Calculations on ordered Zr0.5Ti0.5Te (space group P-6m2) ((1+1) SL) with PET-MAD-S 1.6 (machine-learned potential) yield a VRH shear modulus G of 56.88 GPa, a VRH Young's modulus of 141.5 GPa, an elastic stiffness c11 of 134.3 GPa, an elastic stiffness c12 of 54.20 GPa, an elastic stiffness c13 of 67.96 GPa and an elastic stiffness c33 of 198.5 GPa.

Calculations on Pt4CuAuIn2 intermetallic (space group P4/mmm) ((1+1) SL) with SevenNet-l3i5 (machine-learned potential) yield an average volume per atom of 16.5 Å3/atom.

Calculations on Nb5V5Pd2 intermetallic (space group Pmmm) ((1+1) SL) with SCAN yield a R at 589 nm of 63.93 %, a 589 nm refractive index of 2.932, a k at 589 nm of 4.130, a 193 nm refractive index of 0.931 and a k at 193 nm of 2.620.

With PET-OMAD-S (machine-learned potential), we obtain for ZrAuGa intermetallic (space group P6_3/mmc) a bulk modulus B0 of 127 GPa.